Li2MgFeO4 (space group Pmn2_1) was studied in r2SCAN+U, where its E_form equals -2.0 eV/atom.